Computed values

Q: What does DFT-LDA give for TiO2:Al,Ta (rutile, 1 Al_Ti + 1 Ta_Ti in 8 f.u.) (epitaxial (110) film at a biaxial strain of 0%, most stable of the arrangements tested, Cm phase) (remark: not checked against measurements; for one orientation of the dopants)?
A: The strain energy relative to the stress-free cell is 0.0 meV per formula unit and the mean in-plane stress (positive if tensile) is 0.0 GPa.

Q: What does GGA-PBEsol give for TiO2:Al,F (rutile, 1 Al_Ti + 1 F_O in 8 f.u.) (most energetically favorable configuration examined, (110) film epitaxially constrained to the SnO2 lattice, symmetry P1) (remark: not checked against measurements)?
A: The strain energy relative to the stress-free cell is 301.6 meV per formula unit, the mean in-plane stress (positive if tensile) is 16.4 GPa, the strain imposed on the film's plane through the basal lattice constant (positive if tensile) is 4.07 % and the strain imposed on the film's plane through lattice constant c (positive if tensile) is 9.43 %.

Q: What does GGA-PBEsol give for TiO2 crystallized in the anatase phase (C2/m film in (101) orientation, strained +1% along both in-plane directions) (remark: not checked against measurements)?
A: The strain energy relative to the stress-free cell is 5.9 meV per formula unit and the mean in-plane stress (positive if tensile) is 2.7 GPa.

Q: What does GGA-PBEsol give for the RP-type layered perovskite Sr4Ti3O10 ((001) film clamped to the lattice of SrVO3, space group Cmce) (remark: not checked against measurements)?
A: The strain energy relative to the stress-free cell is 155.9 meV per formula unit, the mean in-plane stress (positive if tensile) is -6.0 GPa and the imposed biaxial strain (positive if tensile) is -1.96 %.

Q: What does GGA-PBEsol give for MgO:Be (rock salt, 4 Be_Mg in 16 f.u.) ((001) epilayer at +2% biaxial strain, single SQS cell of P1 symmetry) (remark: not checked against measurements)?
A: The strain energy relative to the stress-free cell is 10.2 meV per formula unit and the mean in-plane stress (positive if tensile) is 4.3 GPa.

Q: What does DFT-LDA give for LaScO3 perovskite (P21/c film in (111) orientation, strained -2% along both in-plane directions) (remark: not checked against measurements)?
A: The strain energy relative to the stress-free cell is 41.2 meV per formula unit and the mean in-plane stress (positive if tensile) is -6.0 GPa.

Q: What does DFT-LDA give for BaTiO3 perovskite (P4mm film in (001) orientation, strained -2% along both in-plane directions) (remark: not checked against measurements)?
A: The strain energy relative to the stress-free cell is 33.8 meV per formula unit and the mean in-plane stress (positive if tensile) is -5.4 GPa.

Q: What does DFT-LDA give for BaTiO3 perovskite ((110) film clamped to the lattice of SrRuO3, space group Amm2) (remark: not checked against measurements)?
A: The strain energy relative to the stress-free cell is 59.9 meV per formula unit, the mean in-plane stress (positive if tensile) is -8.2 GPa and the imposed biaxial strain (positive if tensile) is -2.12 %.

Task: estimate the DFT-LDA result for perovskite LaLuO3 ((001) film at +1% biaxial strain, space group P21/m) (remark: not checked against measurements).
Answer: strain energy relative to the stress-free cell 12.2 meV per formula unit and mean in-plane stress (positive if tensile) 2.8 GPa

Task: estimate the r2SCAN+rVV10 result for rutile TiO2 with 1 Mg for Ti and 1 O vacancy in 8 formula units (lowest arrangement found, (101) film clamped to the lattice of RuO2, space group P1) (remark: not checked against measurements; for one orientation of the dopants).
Answer: strain energy relative to the stress-free cell 19.9 meV per formula unit, mean in-plane stress (positive if tensile) -5.6 GPa, strain imposed on the film's plane through the basal lattice constant (positive if tensile) -2.88 % and strain imposed on the film's plane through lattice constant c (positive if tensile) 4.16 %

Q: What does r2SCAN+rVV10 give for r-TiO2 (rutile phase) ((110) film clamped to the lattice of RuO2, space group Cmm2) (remark: not checked against measurements)?
A: The strain energy relative to the stress-free cell is 90.6 meV per formula unit, the mean in-plane stress (positive if tensile) is 4.1 GPa, the strain imposed on the film's plane through the basal lattice constant (positive if tensile) is -2.57 % and the strain imposed on the film's plane through lattice constant c (positive if tensile) is 5.26 %.

Task: estimate the GGA-PBEsol result for rutile-phase TiO2 containing 2 Al in place of Ti and 1 vacant O site per 8 formula units ((100) epilayer, -2% biaxial strain, most stable atomic arrangement identified, sp. gr. P1) (remark: not checked against measurements).
Answer: strain energy relative to the stress-free cell 21.7 meV per formula unit and mean in-plane stress (positive if tensile) -5.7 GPa

Q: What does DFT-LDA give for Ti-site-substituted SrTiO3 in the perovskite structure (1 Hf per 4 f.u.) (epitaxial (111) film, -2% in-plane biaxial strain, P1 symmetry) (remark: not checked against measurements; for one orientation of the dopants)?
A: The strain energy relative to the stress-free cell is 49.8 meV per formula unit and the mean in-plane stress (positive if tensile) is -7.0 GPa.

Q: What does r2SCAN+rVV10 give for PbTiO3 perovskite ((001) film at +3% biaxial strain, space group Pmc21) (remark: not checked against measurements; functionals give different space groups)?
A: The strain energy relative to the stress-free cell is 79.8 meV per formula unit and the mean in-plane stress (positive if tensile) is 3.6 GPa.

Q: What does GGA-PBEsol give for rutile-phase TiO2 containing 2 Sc in place of Ti and 1 vacant O site per 8 formula units (most energetically favorable configuration examined, (101) film epitaxially constrained to the SnO2 lattice, symmetry P1) (remark: not checked against measurements)?
A: The strain energy relative to the stress-free cell is 50.7 meV per formula unit, the mean in-plane stress (positive if tensile) is 7.4 GPa, the strain imposed on the film's plane through the basal lattice constant (positive if tensile) is 2.64 % and the strain imposed on the film's plane through lattice constant c (positive if tensile) is 5.53 %.

Task: estimate the r2SCAN+rVV10 result for perovskite-type SrTiO3 in which lanthanum replaces 1 of the strontium atoms and aluminum replaces 1 of the titanium atoms in 4 formula units ((110) epilayer, 0% biaxial strain, most stable atomic arrangement identified, sp. gr. P1) (remark: not checked against measurements; for one orientation of the dopants; its symmetry isn't settled).
Answer: strain energy relative to the stress-free cell 2.1 meV per formula unit and mean in-plane stress (positive if tensile) -0.8 GPa

Task: estimate the r2SCAN+rVV10 result for perovskite SrTiO3 with 4 Ca for Sr in 8 formula units (one quasi-random cell, (001) film clamped to the lattice of SrRuO3, space group Pm) (remark: not checked against measurements; the perovskite cell's tilts and polarity may come from its cation order; for one orientation of the dopants).
Answer: strain energy relative to the stress-free cell 9.5 meV per formula unit

Q: What does GGA-PBEsol give for SrTiO3 perovskite ((001) film at +1% biaxial strain, space group Ima2) (remark: not checked against measurements)?
A: The strain energy relative to the stress-free cell is 6.8 meV per formula unit and the mean in-plane stress (positive if tensile) is 2.0 GPa.

Task: estimate the DFT-LDA result for TiO2 in the anatase structure with Ti-site substitution of 1 Sn per 8 f.u. (Cm phase under -2% (101) epitaxial strain) (remark: not checked against measurements).
Answer: strain energy relative to the stress-free cell 24.0 meV per formula unit and mean in-plane stress (positive if tensile) -5.5 GPa

Task: estimate the r2SCAN+rVV10 result for GdScO3 perovskite (+3% biaxially strained (001) film, Cc structure) (remark: not checked against measurements).
Answer: strain energy relative to the stress-free cell 233.3 meV per formula unit and mean in-plane stress (positive if tensile) 4.7 GPa

Task: estimate the GGA-PBEsol result for r-TiO2 (rutile phase) ((101) film, 25% of the mismatch with IrO2 accommodated elastically, space group P21/c) (remark: not checked against measurements; its symmetry isn't settled).
Answer: strain energy relative to the stress-free cell 0.7 meV per formula unit, mean in-plane stress (positive if tensile) -0.8 GPa, strain imposed on the film's plane through the basal lattice constant (positive if tensile) -0.66 % and strain imposed on the film's plane through lattice constant c (positive if tensile) 1.83 %

Task: estimate the r2SCAN+rVV10 result for SrHfO3 perovskite (I4/mcm film in (001) orientation, strained -3% along both in-plane directions) (remark: not checked against measurements).
Answer: strain energy relative to the stress-free cell 111.3 meV per formula unit and mean in-plane stress (positive if tensile) -8.2 GPa

Task: estimate the DFT-LDA result for the RP-type layered perovskite Ba2HfO4 (P42/ncm film in (001) orientation, strained +2% along both in-plane directions) (remark: not checked against measurements; functionals give different space groups).
Answer: strain energy relative to the stress-free cell 71.7 meV per formula unit and mean in-plane stress (positive if tensile) 4.8 GPa

Task: estimate the DFT-LDA result for TiO2 in the anatase structure with Ti-site substitution of 1 Hf per 8 f.u. (P-42m film in (101) orientation, strained 0% along both in-plane directions) (remark: not checked against measurements).
Answer: strain energy relative to the stress-free cell 0.0 meV per formula unit and mean in-plane stress (positive if tensile) 0.0 GPa